DFT results

crystal & case & functional & remark & thermodynamic threshold (T = 0 K) [eV] \\
\hline
the gas-phase dissociative ionization e⁻ + PH(NMe2) → P(NMe2) + H⁺ + 2 e⁻ & - & CCSD(T)//ωB97X-D3(BJ) & not checked against measurements; spin-contaminated & 16.72 \\
gas-phase dissociative ionization e⁻ + Mo(NtBu)Br → MoBr⁺ + NtBu + 2 e⁻ & - & r2SCAN-D4//ωB97X-D3(BJ) & not checked against measurements & 12.76 \\
gas-phase dissociative electron attachment e⁻ + nHexNH2 → CH3CH2CH2CH2CH2⁻ + CH2NH2 & parent molecule: hexylamine & ωB97M-V//ωB97X-D3(BJ) & not checked against measurements & 3.46 \\
gas-phase electron-impact dissociative ionization e + InClBr$_2$ → InClBr⁺ + Br + 2e & - & PBE0-D3(BJ)//ωB97X-D3(BJ) & not checked against measurements & 11.10 \\
gas-phase ion-pair formation e⁻ + AlMe(NCO) → Al(NCO)⁺ + CH3⁻ + e⁻ & - & ωB97M-V//ωB97X-D3(BJ) & not checked against measurements & 10.53 \\
the gas-phase dissociative ionization e⁻ + Nb(SH)3 → Nb(SH)2 + SH⁺ + 2 e⁻ & - & B2GP-PLYP-D3(BJ)//ωB97X-D3(BJ) & not checked against measurements; the neutral has a lower form & 13.89 \\
formation of the WF$_5$⁺/Cl⁻ ion pair in electron collisions with free WF$_5$Cl molecules & - & CCSD(T)//ωB97X-D3(BJ) & not checked against measurements; some of this molecule's thresholds have a large triples correction & 8.79 \\
gas-phase dissociative electron attachment e⁻ + GaCl(OiPr) → GaCl + OiPr⁻ & - & B2GP-PLYP-D3(BJ)//ωB97X-D3(BJ) & not checked against measurements & -0.13 \\
gas-phase dissociative ionization e⁻ + GaMe(OH) → Ga(OH) + CH3⁺ + 2 e⁻ & - & PBE0-D3(BJ)//ωB97X-D3(BJ) & not checked against measurements & 10.95 \\
the gas-phase dissociative ionization e⁻ + Pt(MeCp)Me3 → PtMe3 + MeCp⁺ + 2 e⁻ & - & ωB97M-V//ωB97X-D3(BJ) & not checked against measurements; a ground state's spin is unsure & 11.26 \\
dissociative attachment of a free electron to TeO$_2$Cl (gas phase, products TeOCl⁻ and O) & - & PBE0-D3(BJ)//ωB97X-D3(BJ) & not checked against measurements; a ground state's spin is unsure & 0.19 \\
gas-phase dissociative ionization e⁻ + SiHMe → SiH⁺ + CH3 + 2 e⁻ & - & r2SCAN-D4//ωB97X-D3(BJ) & not checked against measurements & 11.11 \\